{"formula": "θ-tantalum(III) nitride", "sg": "P6̄m2", "case": "Hᵢ migration, path: the lowest for long-range travel along one line", "xc": "RPBE", "remark": "a doubtful electronic state; not checked against measurements", "lowest principal value of the migration dipole tensor, P_saddle − ⟨P_ground⟩ with the ground state averaged over its orientations (positive when it dilates the lattice) [eV]": -5.9, "second-largest eigenvalue of the migration dipole tensor P_sad − ⟨Pgs⟩, ground state averaged over its orientations, positive sign for dilation [eV]": -0.7, "highest principal value of the activation elastic dipole tensor (saddle point minus orientation-averaged ground state, positive for expansion) [eV]": 6.5}
{"formula": "an adlayer of NH2 on Si-terminated TaSi2(10-12)", "case": "1.53 nm² cell", "xc": "rev-vdW-DF2", "remark": "the surface itself rearranges; lies above a mixture of thinner and denser layers in rev-vdW-DF2; may be far too high, as forms that rebuild the surface were set aside", "WF at 14.4 per nm² [eV]": 2.37, "mean atoms-in-molecules (Bader) net charge per adsorbate at 14.4 per square nanometre [e]": -0.77}
{"formula": "amorphous indium gallium zinc oxide with an atomic ratio of In:Ga:Zn = 1:2:1", "case": "O atom (bonded to 1 In, 2 Ga and 1 Zn at 1.91 to 2.14 Å), defect-free, melt-quenched sample 4", "xc": "LAK on r²SCAN geometries", "remark": "such values missed their lab check; a learned potential made the glass", "oxygen-17 quadrupolar coupling C_Q [MHz]": -2.65}
{"formula": "OH-terminated amorphous HfO₂ (6.7 OH nm⁻²)", "case": "C atom (bonded to 3 H and C; one of 4 alike) of intact adsorbed Si(OEt)4, surface concentration Γ = 0.84 nm⁻²", "xc": "HSE06 ΔSCF on r²SCAN+rVV10 geometries", "remark": "not checked against measurements; one small patch, and a learned potential made the glass; a bond of the surface opens", "core-level C 1s binding-energy shift (relative to C bonded to 3 H and C in gaseous Si(OEt)4) [eV]": -0.70}
{"formula": "orthorhombic HfVP", "sg": "Pnma", "case": "geometry optimized at the r²SCAN level, axis convention b < a < c", "xc": "r²SCAN with spin–orbit coupling", "Sharvin conductance per unit area through the (111) plane [×10¹⁵ S/m²]": 0.296}
{"formula": "OH/H-terminated Si(100)-(2×1) (one of each per dimer, all OH on the same side of the dimer row)", "case": "band of the Si-O stretch of O bonded to Mo and Si (mixed with the Mo-O stretch of O bonded to Mo and Si; bend of OH bonded to Si; one mode per cell) at the reacting site after the step O-H* + MoO2Cl2 → O-MoO2Cl* + HCl, in-plane cell area of 1.2 nm²", "xc": "r²SCAN+rVV10", "remark": "the product may have lower forms", "mean length of the bonds involved in the stretch [Å]": 1.683, "bond-projected interatomic force constant in Cartesian coordinates [eV/Å²]": 17.4, "contribution of the assigned motion to the band [%]": 33}
{"formula": "Mo (bcc)–VSi₂ (C40) heterojunction with (110)/(0001) interface planes", "case": "written bottom/top, 10:4 surface unit cells matched, mismatch strain up to 0.8%, each crystal twisted by 4° from the previous one (close-packed rows)", "xc": "r²SCAN + Landauer transport", "remark": "this method missed its lab check on sharp joins of pure metals; an idealized interface", "area-specific resistance [fΩ m²]": 2.50, "mean probability of electron backscattering into the lower Mo for incidence from that side [%]": 79.1, "R̄ for electrons incident from the upper VSi₂ [%]": 41.6, "conductance per area from the Landauer formula [×10¹⁵ S/m²]": 0.2417}
{"formula": "cubic Al (aluminium)", "sg": "Fm3̄m", "case": "cleavage through a sheet of Re on Al sites in the (111) plane, Re areal density 3.63 nm⁻², i.e. 1 per 4 in-plane primitive cells, uncharged cell, interlayer spacing 2.30 Å at the cut", "xc": "RPBE on rescaled r²SCAN geometries", "remark": "the same calculation in r2SCAN missed its lab check", "segregation energy per Re atom from the bulk to the relaxed fracture surface (negative for an embrittler) [eV]": 0.62, "relative change in relaxed cleavage energy compared with the pristine crystal [%]": 23.0}
{"formula": "hydrogenated a-SiCN containing 21 atom % H (Si₄₆N₃₂C₂₆H₂₈ supercell)", "case": "reaction Si-H + HF → Si-F + H2 of one molecule with one Si-H bond, one site selected for low TS energy, d(Si–H) = 1.47 Å, attacked Si with 1 H, 2 N and 1 C neighbors, leaving H with 1 Si", "xc": "rev-vdW-DF2 on r²SCAN+rVV10 geometries", "remark": "the same calculation in r2SCAN+rVV10 missed its lab check on reaction energies; the glass is a bond-switching model; this glass's gap and easiest reactions may be those of defects", "reaction energy (relative to the gas-phase molecule and pristine glass, by-product in the gas phase, negative if exothermic) [eV]": -1.18}
{"formula": "wurtzite aluminium nitride", "sg": "P6₃mc", "case": "sulfur on the nitrogen site (S_N), defect charge +1, conc. 1E20 cm-3, w/o free-carrier scattering, directional avg.", "xc": "PBEsol (partly with r²SCAN force constants) + T-matrix and Boltzmann transport", "remark": "the same calculation in r2SCAN missed its lab check on dopants that give free carriers; the defect's scattering is probably a little low", "lattice thermal conductivity at room temperature with a boundary scattering length of 20 nm [W m-1 K-1]": 28.1, "lattice thermal conductivity at room temperature with a boundary scattering length of 100 nm [W m-1 K-1]": 59.4, "lattice thermal conductivity at room temperature with a boundary scattering length of 1000 nm [W m-1 K-1]": 107}
{"formula": "O vacancy in the near-interface region of SiO₂ on strained Si₀.₇₅Ge₀.₂₅(001) (matched to Si)", "case": "5.6 Å inside amorphous SiO₂ from interface 2, site coordinated by 2 Si, Fermi level at the valence band maximum of Si₀.₇₅Ge₀.₂₅, relative to O₂ molecules", "xc": "DFT-HSE06", "remark": "one site in one model; not checked against measurements", "formation energy, charge state 0 [eV]": 5.69}
{"formula": "amorphous indium gallium zinc oxide with an atomic ratio of In:Ga:Zn = 2:3:1", "case": "Zn atom (bonded to 4 O at 1.85 to 2.10 Å), defect-free, melt-quenched sample 1", "xc": "r²SCAN with semicore states", "remark": "such values missed their lab check; a learned potential made the glass", "electric quadrupole interaction constant C_Q(⁶⁷Zn) [MHz]": -26.6}
{"formula": "interstitial hydrogen in amorphous indium gallium oxide (In:Ga = 1:5)", "case": "Δμ = 0 relative to ½H₂, EF = CBM, sample 3 with 180 atoms", "xc": "HISS", "remark": "a learned potential made the glass; not checked against measurements", "minimum formation energy among the sites for charge +1 [eV]": -0.74, "formation energy E_f at the most favorable site for charge -1, with the -1 state restricted to the hydride [eV]": 0.36}
{"formula": "Si vacancy on Ni/Si-terminated fluorite NiSi2(331)", "case": "unreconstructed, termination with the lowest surface energy", "xc": "RPBE + transition-state theory with r²SCAN vibrations", "remark": "the same calculation in r2SCAN missed its lab check on pure metals' adatoms; which defect holds an off-stoichiometry is unsure; this ideal face wouldn't be stable in equilibrium", "log₁₀ δD (surface mass transport, cm³/s, 100 °C, across [1̄10], stoichiometric)": -38.8, "log₁₀ δD (surface mass transport, cm³/s, 300 °C, across [1̄10], stoichiometric)": -27.8, "log₁₀ δD (surface mass transport, cm³/s, 400 °C, across [1̄10], stoichiometric)": -24.9}
{"formula": "alpha-quartz silicon(IV) oxide", "sg": "P3₂21", "case": "magnesium on the silicon site (Mg_Si)", "xc": "DD-RSH-CAM", "remark": "this charge state isn't settled", "distance between Mg and its nearest neighbor O in the -2 charge state [Å]": 1.86, "displacement of Mg from the lattice site in charge state -2 [Å]": 0.19}
{"formula": "gaseous Ga(OMe)2⁺", "case": "singlet, cation of: dimethoxogallium", "xc": "ωB97X-D3(BJ)", "zero-point vibrational energy [eV]": 2.299}
{"formula": "cubic Rh (elemental rhodium)", "sg": "Fm3̄m", "case": "Pd on Rh's site at the 1/2⟨110⟩ edge dislocation, b = 1/2⟨110⟩, line direction ⟨112⟩, slip plane (111), defect spacing of 9.3 Å along the line", "xc": "RPBE on PBEsol geometries", "remark": "the same calculation in r2SCAN missed its lab check in other metals", "binding energy to the dislocation (positive = attractive) [eV]": 0.24}
{"formula": "gaseous (SiF3)2O", "case": "name: hexafluorodisiloxane", "xc": "CCSD(T)//ωB97X-D3(BJ)", "vertical ionization energy [eV]": 14.74, "IE_ad [eV]": 13.31}
{"formula": "aqueous cleavage of the Si-N bond of SiF2-NH in the ring SiF2NH(SiH2NH)2 (a cluster model of silicon nitride) by water", "case": "3 additional explicit water molecules, pure water, associative mechanism", "xc": "PBE0-D3(BJ)/SMD//B3LYP-D4", "remark": "this method missed its lab check; the change with temperature is unreliable; ωB97M-V's Si-N barriers are far below those from measured etch rates", "base-10 logarithm of the per-bond Eyring rate (s⁻¹) in neat water at 80 °C": 3.0, "base-10 logarithm of the per-bond Eyring rate (s⁻¹) in neat water at 160 °C": 3.2}
{"formula": "CH₂ on unpassivated, bare Ir(111)", "case": "0.98 intact molecules per nm²", "xc": "RPBE", "remark": "at best metastable, as a reacted form is lower in r2SCAN+rVV10", "shortest bond from adsorbate C to surface Ir [Å]": 2.08}
{"formula": "gaseous SiCl2(PMe3)⁻", "case": "doublet, anion of: dichloro(trimethylphosphine)silicon", "xc": "ωB97X-D3(BJ)", "zero-point vibrational energy [eV]": 3.194}
{"formula": "cubic RuAl (ruthenium monoaluminide)", "sg": "Pm3̄m", "case": "free-standing 0.58 nm diameter [100] nanowire, 6 atoms per unit cell, composition Al₃Ru₃, T = 300 K, transport along the wire axis", "xc": "RPBE on rescaled r²SCAN geometries", "remark": "not checked against measurements", "ballistic Landauer conductance [G₀]": 4.85, "area-specific ballistic conductance G_bal/A [×10¹⁵ S/m²]": 1.37, "ratio of ballistic conductance per cross-sectional area to that of the bulk": 1.11, "CRTA conductivity divided by the bulk value at identical τ": 0.858, "G↑/(G↑ + G↓) in the ballistic limit (↑ = majority spin) [%]": 36}
{"formula": "amorphous In-Ga-Zn oxide (In:Ga:Zn = 1:1:4)", "case": "metal atom (of those within 4 Å) whose 1s level changes most at interstitial H (charge +1)", "xc": "HSE06 ΔSCF on r²SCAN geometries", "remark": "not checked against measurements; a learned potential made the glass; most sites include a lasting rearrangement of the glass", "intersite spread in the chemical shift of the In 3d photoelectron binding energy (1σ, restricted to the 4 sites where that atom is In) [eV]": 0.35}
{"formula": "gas-phase reaction Ba(nacnac)2 → Ba(nacnac) + nacnac", "case": "nacnac: N,N'-dimethyl-2,4-pentanediiminato", "xc": "a collision-limit estimate on ωB97M-V//PBE0-D3(BJ)", "remark": "not checked against measurements", "upper bound on log10(k∞/s⁻¹) at 200 °C": -21.1, "upper bound on log10(k∞/s⁻¹) at 300 °C": -13.8, "upper bound on log10(k∞/s⁻¹) at 400 °C": -8.7}